Calculated properties

We ran optPBE-vdW on monoclinic ordered Ga0.8Al0.2P0.6Sb0.4(010) surface (space group Cm) (8.1 Å thick layer) and found that its valence band maximum below the vacuum level is 5.20 eV.